Simulation summary

With r²SCAN+rVV10, we obtain for K2SiSe4 in C2/m a calculated band gap of 1.85 eV.
With r²SCAN, we obtain for Sc2CoIr5B2 in P4/mbm (no spin) a calculated band gap of 0.00 eV.
Calculations on CsHf2Sb3O12 in R-3c with PBE0 yield a calculated band gap of 5.72 eV.
Calculations on alpha-WO3 in P4/nmm with evGW0 yield a calculated band gap of 1.86 eV. Experimentally, WO3 (P21/c) has a band gap of 2.8 eV (approximate).
Calculations on HfSnO3 in R-3 with HSE yield a calculated band gap of 3.03 eV.
Calculations on Mg5SeS4 in I4/mmm with HSE yield a calculated band gap of 3.51 eV.
With rev-vdW-DF2, we obtain for Nb3S2 in I4/mmm a calculated band gap of 0.00 eV.
With r²SCAN, we obtain for GaAl2P3 in P3m1 a calculated band gap of 1.88 eV.
With HSE, we obtain for Ag8Se in I4/mmm a calculated band gap of 0.00 eV.
Calculations on LiRh4Al3 in Im-3m with r²SCAN yield a calculated band gap of 0.00 eV.
Calculations on AgCuInGaTe4 in I-4 with HSE06 with spin-orbit coupling yield a calculated band gap of 0.87 eV.
Calculations on Ca4RuO6 in R-3c with HSE yield a calculated band gap of 1.92 eV.